| Crystal | Space group | System | Functional | Remark | net magnetic moment μ [Bohr magnetons per atom] |
|---|---|---|---|---|---|
| MgFe2Y3 | No. 123 | - | TASK | doubtful | 0.6 |
| CaMnF6 | R-3 | +1.5% biaxial strain in the (0001) plane | HISS | - | 0.4 |
| AlNi2Mn | No. 225 | - | DFT-PBEsol | - | 1.0 |
| Al2Co3La | No. 191 | - | hybrid DFT (HSE06) | - | 0.8 |
| MnPSe4 | No. 2 | - | HSEsol | - | 0.4 |
| CoRhBaSb2 | No. 119 | - | hybrid DFT (HSE06) | - | 0.4 |
| ScGd3N | No. 221 | - | sX-LDA | - | 5.2 |
| NiCoP | No. 189 | in the unit cell of RhNiP | AM05 | - | 0.0 |
| YMn2GeSi | I4mm | - | PBEsol+SOC | - | 0.7 |
| V4Ti2CN5 | No. 156 | - | DFT-PBEsol | - | 0.1 |
| AlNi5 | No. 65 | -4.5% [001] uniaxial strain, lateral dimensions fixed | DFT (r2SCAN) | - | 0.3 |
| SnNi | No. 194 | in the unit cell of AuSn | hybrid DFT (HSE06) | - | 0.1 |
| Al4Mn4Si3Ge | No. 107 | - | DFT (LDA) | - | 0.6 |
| LiFeSn2O6 | R3 | - | r2SCAN+rVV10 | not the ground state | 0.5 |
| PdRhCo3 | Cmmm | - | DFT-PBEsol | - | 1.2 |
| VCo3Al2 | P4/mmm | - | DFT-PBEsol | - | 0.4 |